Relaxed structures from a DFT study of these cases:
- H2 adsorbed on a full inhibitor layer of 1,3-dimethylimidazol-2-ylidene (bound by IMe → C5H7N2* + ½ H2; 3.4 per nm²) on bare TiN(100)
- the reaction C5H7N2* + H2 → IMe + H* at a full inhibitor layer of 1,3-dimethylimidazol-2-ylidene (bound by IMe → C5H7N2* + ½ H2; 3.4 per nm²) on bare TiN(100)

They can include metastable forms and reference structures, such as a clean host or a free molecule. Learned potentials proposed many of the starting structures, and made any amorphous part.

A slab (C30H42N92Ti80), relaxed in r2SCAN+rVV10 with the first 80 atoms held:
244
Lattice="13.3585 0 0 0 13.3585 0 0 0 27.5" pbc="T T F"
N 0 0 6
N 6.679 0 6
Ti 4.676 0.668 6
Ti 11.355 0.668 6
N 2.672 1.336 6
N 9.351 1.336 6
Ti 0.668 2.004 6
Ti 7.347 2.004 6
N 5.343 2.672 6
N 12.023 2.672 6
Ti 3.34 3.34 6
Ti 10.019 3.34 6
N 1.336 4.008 6
N 8.015 4.008 6
Ti 6.011 4.676 6
Ti 12.691 4.676 6
N 4.008 5.343 6
N 10.687 5.343 6
Ti 2.004 6.011 6
Ti 8.683 6.011 6
N 0 6.679 6
N 6.679 6.679 6
Ti 4.676 7.347 6
Ti 11.355 7.347 6
N 2.672 8.015 6
N 9.351 8.015 6
Ti 0.668 8.683 6
Ti 7.347 8.683 6
N 5.343 9.351 6
N 12.023 9.351 6
Ti 3.34 10.019 6
Ti 10.019 10.019 6
N 1.336 10.687 6
N 8.015 10.687 6
Ti 6.011 11.355 6
Ti 12.691 11.355 6
N 4.008 12.023 6
N 10.687 12.023 6
Ti 2.004 12.691 6
Ti 8.683 12.691 6
Ti 0 0 8.112
Ti 6.679 0 8.112
N 4.676 0.668 8.112
N 11.355 0.668 8.112
Ti 2.672 1.336 8.112
Ti 9.351 1.336 8.112
N 0.668 2.004 8.112
N 7.347 2.004 8.112
Ti 5.343 2.672 8.112
Ti 12.023 2.672 8.112
N 3.34 3.34 8.112
N 10.019 3.34 8.112
Ti 1.336 4.008 8.112
Ti 8.015 4.008 8.112
N 6.011 4.676 8.112
N 12.691 4.676 8.112
Ti 4.008 5.343 8.112
Ti 10.687 5.343 8.112
N 2.004 6.011 8.112
N 8.683 6.011 8.112
Ti 0 6.679 8.112
Ti 6.679 6.679 8.112
N 4.676 7.347 8.112
N 11.355 7.347 8.112
Ti 2.672 8.015 8.112
Ti 9.351 8.015 8.112
N 0.668 8.683 8.112
N 7.347 8.683 8.112
Ti 5.343 9.351 8.112
Ti 12.023 9.351 8.112
N 3.34 10.019 8.112
N 10.019 10.019 8.112
Ti 1.336 10.687 8.112
Ti 8.015 10.687 8.112
N 6.011 11.355 8.112
N 12.691 11.355 8.112
Ti 4.008 12.023 8.112
Ti 10.687 12.023 8.112
N 2.004 12.691 8.112
N 8.683 12.691 8.112
Ti 4.699 0.648 10.237
Ti 11.38 0.653 10.246
N 2.67 1.33 10.246
N 9.349 1.335 10.235
Ti 7.307 1.995 10.231
N 5.332 2.668 10.247
N 12.021 2.663 10.234
Ti 10.046 3.334 10.224
Ti 3.351 3.355 10.242
N 1.34 3.997 10.244
N 8.009 4.003 10.235
Ti 12.708 4.645 10.212
Ti 5.981 4.678 10.248
N 4.006 5.345 10.244
N 10.682 5.345 10.235
Ti 2.02 5.973 10.231
Ti 8.642 6.022 10.228
N 0.008 6.682 10.23
N 6.675 6.682 10.239
Ti 4.702 7.334 10.249
Ti 11.352 7.345 10.214
N 2.681 8.013 10.24
N 9.345 8.025 10.236
Ti 0.683 8.722 10.227
Ti 7.328 8.701 10.244
N 5.344 9.35 10.245
N 12.022 9.36 10.23
Ti 3.365 10.042 10.235
Ti 10.01 10.053 10.229
N 1.344 10.688 10.249
N 8.012 10.69 10.235
Ti 12.702 11.378 10.243
N 4.008 12.026 10.241
N 10.69 12.03 10.237
Ti 8.672 12.68 10.237
N 0.008 0.005 10.256
Ti 0.642 2.014 10.255
Ti 6.016 11.36 10.252
Ti 1.987 12.659 10.253
N 6.685 13.354 10.251
Ti 2.67 1.332 12.22
Ti 9.349 1.346 12.214
Ti 8.017 4.017 12.215
Ti 10.681 5.355 12.213
Ti 13.356 6.684 12.203
Ti 2.667 8.007 12.216
Ti 9.361 8.013 12.22
Ti 12.021 9.351 12.208
N 3.315 3.319 12.335
N 12.674 4.706 12.3
N 4.655 7.343 12.342
N 7.367 8.69 12.342
N 3.351 9.998 12.327
N 12.696 11.335 12.346
N 6.011 11.352 12.343
N 8.704 12.712 12.316
Ti 13.352 0 12.412
N 4.672 0.662 12.351
N 11.338 0.682 12.351
N 0.677 2.001 12.367
N 7.358 2.017 12.373
Ti 5.346 2.672 12.42
Ti 12.014 2.684 12.369
N 10.002 3.355 12.367
Ti 1.305 4.007 12.418
N 6.024 4.665 12.352
Ti 3.999 5.321 12.385
N 1.99 6.024 12.357
N 8.694 6.012 12.384
Ti 6.682 6.686 12.375
N 11.358 7.35 12.396
N 0.667 8.666 12.376
Ti 5.35 9.333 12.421
N 10.035 10.006 12.352
Ti 1.348 10.676 12.398
Ti 8.038 10.697 12.362
Ti 4.004 12.009 12.409
Ti 10.707 12.036 12.4
N 2.004 12.703 12.357
Ti 6.685 13.354 12.429
H 10.207 1.116 14.638
C 5.077 2.715 14.636
C 12.13 2.961 14.587
C 0.963 4.203 14.621
C 4.041 5.022 14.624
C 6.553 6.921 14.609
H 3.428 7.578 14.59
H 8.56 8.275 14.616
H 13.107 8.914 14.562
C 5.395 9.165 14.634
C 8.016 10.946 14.58
C 3.86 11.989 14.603
C 10.867 12.006 14.602
C 6.956 13.24 14.64
H 1.725 1.563 14.658
H 7.157 4.278 14.667
C 1.704 10.667 14.653
C 13.063 13.256 14.677
H 0.919 5.284 14.804
H 7.631 0.704 14.912
H 4.417 1.868 14.864
H 10.886 10.945 14.871
H 3.795 13.041 14.894
H 9.21 2.557 14.996
H 10.152 8.999 14.992
H 5.96 10.024 14.995
H 4.788 11.608 15.032
H 8.728 5.039 15.079
H 4.391 9.27 15.05
H 9.97 12.416 15.072
H 6.011 0.08 15.155
H 6.011 2.511 15.175
N 13.108 3.644 15.23
H 1.809 3.83 15.207
H 1.868 7.005 15.248
N 7.52 12.022 15.243
N 4.469 3.9 15.26
N 6.003 7.982 15.256
C 9.13 8.852 15.348
N 2.77 11.262 15.257
N 12.004 12.639 15.267
C 10.011 1.91 15.361
C 7.701 4.866 15.412
C 2.939 7.098 15.437
N 11.235 2.654 15.57
N 3.552 5.804 15.629
N 7.005 6.118 15.615
C 13.175 9.308 15.577
N 8.469 10.121 15.567
N 0.428 0.368 15.736
C 1.645 1.142 15.66
N 1.04 10.069 15.689
H 12.309 9.933 15.802
H 2.511 0.524 15.891
H 9.706 1.443 16.298
H 7.708 4.307 16.348
H 3.105 7.719 16.318
H 9.143 8.292 16.283
H 13.203 8.467 16.272
H 1.591 1.97 16.366
C 12.82 3.771 16.575
C 4.23 3.981 16.618
C 6.115 7.838 16.624
C 2.76 11.039 16.618
C 7.659 11.863 16.607
C 12.078 12.718 16.644
C 11.637 3.145 16.793
C 8.261 10.665 16.815
C 13.205 0.047 16.942
C 3.648 5.182 16.853
C 6.749 6.662 16.855
C 1.668 10.289 16.896
H 0.131 4.279 17.248
H 4.506 3.183 17.286
H 5.737 8.587 17.298
H 3.538 11.425 17.254
H 11.313 12.291 17.27
H 7.314 12.611 17.3
H 11.068 2.985 17.693
H 8.537 10.152 17.721
H 3.324 5.653 17.765
H 7.012 6.158 17.769
H 1.278 9.904 17.824
H 0.279 0.344 17.882

A slab (C25H36N90Ti80), relaxed in r2SCAN+rVV10 with the first 80 atoms held:
231
Lattice="13.3585 0 0 0 13.3585 0 0 0 27.5" pbc="T T F"
N 0 0 6
N 6.679 0 6
Ti 4.676 0.668 6
Ti 11.355 0.668 6
N 2.672 1.336 6
N 9.351 1.336 6
Ti 0.668 2.004 6
Ti 7.347 2.004 6
N 5.343 2.672 6
N 12.023 2.672 6
Ti 3.34 3.34 6
Ti 10.019 3.34 6
N 1.336 4.008 6
N 8.015 4.008 6
Ti 6.011 4.676 6
Ti 12.691 4.676 6
N 4.008 5.343 6
N 10.687 5.343 6
Ti 2.004 6.011 6
Ti 8.683 6.011 6
N 0 6.679 6
N 6.679 6.679 6
Ti 4.676 7.347 6
Ti 11.355 7.347 6
N 2.672 8.015 6
N 9.351 8.015 6
Ti 0.668 8.683 6
Ti 7.347 8.683 6
N 5.343 9.351 6
N 12.023 9.351 6
Ti 3.34 10.019 6
Ti 10.019 10.019 6
N 1.336 10.687 6
N 8.015 10.687 6
Ti 6.011 11.355 6
Ti 12.691 11.355 6
N 4.008 12.023 6
N 10.687 12.023 6
Ti 2.004 12.691 6
Ti 8.683 12.691 6
Ti 0 0 8.112
Ti 6.679 0 8.112
N 4.676 0.668 8.112
N 11.355 0.668 8.112
Ti 2.672 1.336 8.112
Ti 9.351 1.336 8.112
N 0.668 2.004 8.112
N 7.347 2.004 8.112
Ti 5.343 2.672 8.112
Ti 12.023 2.672 8.112
N 3.34 3.34 8.112
N 10.019 3.34 8.112
Ti 1.336 4.008 8.112
Ti 8.015 4.008 8.112
N 6.011 4.676 8.112
N 12.691 4.676 8.112
Ti 4.008 5.343 8.112
Ti 10.687 5.343 8.112
N 2.004 6.011 8.112
N 8.683 6.011 8.112
Ti 0 6.679 8.112
Ti 6.679 6.679 8.112
N 4.676 7.347 8.112
N 11.355 7.347 8.112
Ti 2.672 8.015 8.112
Ti 9.351 8.015 8.112
N 0.668 8.683 8.112
N 7.347 8.683 8.112
Ti 5.343 9.351 8.112
Ti 12.023 9.351 8.112
N 3.34 10.019 8.112
N 10.019 10.019 8.112
Ti 1.336 10.687 8.112
Ti 8.015 10.687 8.112
N 6.011 11.355 8.112
N 12.691 11.355 8.112
Ti 4.008 12.023 8.112
Ti 10.687 12.023 8.112
N 2.004 12.691 8.112
N 8.683 12.691 8.112
Ti 4.707 0.653 10.235
Ti 11.366 0.69 10.228
N 2.673 1.33 10.243
N 9.344 1.335 10.23
Ti 0.652 2.044 10.23
Ti 7.317 2.001 10.231
N 5.337 2.669 10.244
N 12.023 2.67 10.229
Ti 10.047 3.333 10.226
Ti 3.354 3.356 10.24
N 1.342 4.005 10.244
N 8.012 4.008 10.237
Ti 12.702 4.641 10.225
Ti 5.981 4.68 10.247
N 4.006 5.347 10.245
N 10.685 5.354 10.242
Ti 2.019 5.973 10.24
Ti 8.646 6.028 10.234
N 0.008 6.68 10.243
N 6.677 6.684 10.243
Ti 11.366 7.375 10.222
N 2.674 8.01 10.247
N 9.343 8.018 10.238
Ti 0.661 8.723 10.239
Ti 7.325 8.706 10.244
N 5.34 9.35 10.246
N 12.02 9.352 10.225
Ti 3.356 10.035 10.246
Ti 10.025 10.014 10.221
N 8.012 10.688 10.235
Ti 12.71 11.312 10.231
Ti 6.001 11.359 10.248
N 4.01 12.025 10.242
N 10.689 12.029 10.239
Ti 2.014 12.646 10.233
Ti 8.645 12.681 10.223
N 0.008 13.354 10.248
N 6.68 13.355 10.248
Ti 4.704 7.335 10.251
N 1.348 10.681 10.263
Ti 2.669 1.337 12.214
Ti 9.359 1.342 12.213
Ti 8.02 4.019 12.217
Ti 10.684 5.35 12.218
Ti 13.354 6.685 12.222
Ti 2.675 8.001 12.226
Ti 9.357 8.019 12.229
Ti 10.696 12.026 12.217
Ti 0.002 13.35 12.225
N 4.673 0.666 12.346
N 0.678 1.98 12.336
N 3.322 3.313 12.326
N 6.029 4.667 12.35
N 12.679 4.699 12.336
N 4.657 7.344 12.347
N 7.365 8.698 12.344
N 3.35 10.002 12.34
N 10.011 10.029 12.309
N 6.01 11.359 12.348
N 1.987 12.703 12.342
N 8.714 12.712 12.313
N 11.353 0.655 12.377
N 7.362 2.017 12.362
Ti 5.353 2.665 12.418
Ti 12.015 2.666 12.372
N 10.007 3.352 12.377
Ti 1.304 3.998 12.43
Ti 4.001 5.313 12.389
N 1.988 6.014 12.378
N 8.695 6.014 12.385
Ti 6.676 6.695 12.384
N 11.35 7.338 12.374
N 0.67 8.666 12.39
Ti 5.352 9.349 12.425
Ti 12.008 9.37 12.39
Ti 1.345 10.659 12.444
Ti 8.04 10.706 12.364
N 12.695 11.372 12.358
Ti 3.992 12.024 12.414
Ti 6.696 13.352 12.426
H 11.775 9.549 14.113
C 5.127 2.709 14.63
C 12.223 2.74 14.593
C 1.123 3.867 14.643
C 4.085 5.005 14.616
C 6.564 6.97 14.616
H 3.497 7.595 14.614
C 5.415 9.222 14.632
C 8.117 11.009 14.58
C 3.768 12.16 14.596
C 7.003 13.279 14.631
H 7.169 4.344 14.669
H 8.593 8.295 14.713
C 1.777 10.594 14.749
H 9.481 2.316 14.771
H 3.539 13.205 14.843
H 10.233 0.698 14.869
H 7.65 0.769 14.887
H 4.468 1.869 14.884
H 0.092 8.499 14.859
H 10.219 9.059 14.897
H 1.997 3.332 15.035
H 5.972 10.095 14.978
H 6.076 2.504 15.14
H 1.171 4.88 15.06
H 8.745 5.069 15.122
H 1.922 6.928 15.134
H 4.411 9.321 15.053
H 4.735 11.932 15.052
H 6.057 0.096 15.151
N 13.302 3.234 15.25
N 7.611 12.086 15.238
N 4.548 3.901 15.256
N 6.038 8.047 15.257
N 2.796 11.32 15.294
C 10.116 1.66 15.374
C 7.707 4.914 15.43
C 2.969 7.069 15.409
C 9.23 8.913 15.352
N 11.404 2.288 15.587
N 3.617 5.796 15.619
N 7.03 6.179 15.626
N 8.581 10.194 15.567
C 0.209 8.93 15.848
N 1.281 9.903 15.828
H 12.619 9.397 16.11
H 9.635 1.49 16.336
H 3.039 7.67 16.316
H 9.328 8.409 16.313
H 7.681 4.348 16.361
C 13.158 3.088 16.613
C 4.353 4.004 16.62
C 6.18 7.925 16.624
H 0.458 8.158 16.579
C 2.909 11.105 16.648
C 7.747 11.93 16.602
C 11.962 2.491 16.832
C 8.361 10.738 16.812
C 3.761 5.201 16.851
C 6.809 6.749 16.861
C 1.954 10.211 16.99
H 3.668 11.596 17.231
H 4.652 3.218 17.291
H 0.564 3.417 17.296
H 5.821 8.689 17.293
H 7.384 12.671 17.294
H 11.47 2.193 17.741
H 8.65 10.234 17.718
H 3.457 5.684 17.764
H 7.093 6.262 17.779
H 1.697 9.761 17.933
